Simulation summary

## In in I4/mmm, (001) surface, 10.8 Å film
PBEsol results
mean nearest-neighbor separation: 3.290 Å
film thickness measured between the outermost atomic centers: 8.867 Å

## In₃AlGaP₅ in Cm, (010)-oriented surface, 8.1 Å film
PBEsol results
mean nearest-neighbor separation: 2.401 Å
film thickness measured between the outermost atomic centers: 6.557 Å
minimum nearest-neighbour distance: 2.322 Å